First-principles data

Al2PSb (P-4m2) (+1.2% axial strain in the [110] direction) was studied in DFT-PBEsol, where its lattice parameter along the a axis equals 4.123 Å, its unit-cell parameter c equals 5.801 Å, its crystallographic density D_x equals 3.481 g/cm³, its mean NN distance equals 2.476 Å, its min. P–1NN distance equals 2.429 Å and its distance from phosphorus to the furthest atom in its first coordination sphere equals 2.429 Å.